With r2SCAN, we obtain for NiCu3Ta12 (I4/mmm) a near-Fermi-level density of states (DOS, window half-width ≈ 0.4 eV) of 0.831 states/eV per atom.
With HSE06, we obtain for HfAgScS4 (Imma) (uniaxially strained by -3% along [010]) a longest Hf–neighbour distance in the first coordination sphere of 2.552 angstrom and an average lateral strain of 0.984 %.
Calculations on Al3AgHg4 (P4/mmm) with optB86b-vdW yield a calculated band-gap energy of 0.00 eV.
When As (phase not stated) is measured, the density is 5.72 g/cm³ (293 K, one allotrope, not named). With r2SCAN+D3(BJ), we obtain for As (P42/mnm) a D_calc of 5.522 g/cm3, a mean nearest-neighbour distance of 2.274 angstrom, a lattice constant a of 3.867 angstrom, a c-axis length of 6.027 angstrom and a mean first-shell distance ⟨R⟩ for the As site of 2.274 angstrom.
Experiment gives unstrained SnSr3O (perovskite type, Pm-3m) a density of 4.78 g/cm³. Calculations on antiperovskite SnSr3O (Pm-3m) (under biaxial strain of -1% in the (001) plane) with r2SCAN yield a D_calc of 4.896 g/cm3, a mean nearest-neighbour distance of 2.770 angstrom, a minimum distance from Sn to its nearest neighbors of 3.607 angstrom, a longest Sn–neighbour distance in the first coordination sphere of 3.636 angstrom and a lattice strain Δd/d0 of the (001) planes of 0.548 %.
Calculations on Sr2PtCu (P63/mmc) (+3% biaxial strain in the (0001) plane, other dimensions held) with CHGNet 0.3.0 (machine-learned potential) yield a strain energy per atom of 14.08 meV atom⁻¹ and an average in-plane normal stress (+ tensile, − compressive) of 2.325 GPa.
With MS0, we obtain for Pd4MnSc5 (P4/mmm) a net magnetization of 0.35 μ_B/atom.
Calculations on SnSTe (I212121) with SCAN+rVV10 yield a ΔHf of -0.22 eV per atom.